{"compound": "cubic Y2O3", "space_group": "Ia-3", "system": "Hf on Y's site, on the 24d site with 6 O neighbours at a mean 2.28 Å, in the growth that favours it most, with chemical potentials relative to the elements of -0.04 eV for Hf and -0.99 eV for Y", "method": "r²SCAN with HSE06 band edges", "remark": "a lower state may be missing; not checked against measurements", "formation energy with Fermi level at valence band top (charge +1) [eV]": -4.34, "formation energy with Fermi level in mid gap [eV]": -1.51}